First-principles data

| Compound | Space group | System | Theory | Result |
|---|---|---|---|---|
| tetragonal Zr2Zn2Bi2Ba3Na2O7 | I4/mmm, No. 139 | - | r2SCAN meta-GGA | ⟨γ⟩_Wulff 0.53 J/m2; dominant facet family's share of the equilibrium crystal shape (ECS) area 47 %; equilibrium morphology flatness 1.84; elongation of the crystal's equilibrium form 1; Wulff shape sphericity Ψ 0.84; formation energy ΔEf for a 5 nm crystallite -2.286 eV per atom |
| Ba5Sc2Nb14O23F2 | I4/mmm | - | GGA-PBEsol | atomic volume 13.4 Å³ per atom |
| Ba2InNbO6 | Fm-3m | O vacancy | the study of a defect in HSE06 (with r2SCAN's lattice and size correction) | HSE06 donor charge transition level below the conduction band minimum 2.02 eV; EA − E_VBM of the defect (HSE06) 4.25 eV; HSE06-calculated depth of the deepest anion vacancy defect level, measured from the nearer of the VBM and CBM 2.02 eV |
| Na4CaOs3O12 | P3 | - | r2SCAN meta-GGA | crystal density 6.03 g/cc; energy above the convex hull of competing phases 20 meV per atom; energy of cohesion 4.87 eV per atom |
| ZrW3Re4N12 | C2/m | - | GGA-PBEsol | shear elastic modulus 157 GPa; Young's modulus (Y) 390 GPa |
| orthorhombic Ga2Cs3AsSe3 | Pnma, No. 62 | - | r2SCAN+rVV10 | incompressibility 20 GPa |
| orthorhombic InRbO2 | Pbca, No. 61 | - | HSE06 hybrid DFT | calculated direct band gap 3.35 eV; crystal density 4.90 g/cc |
| monoclinic Ta2SbSe2 | P2_1/m, No. 11 | - | r2SCAN+D3 | shear elastic modulus 57 GPa; Young's modulus (Y) 140 GPa |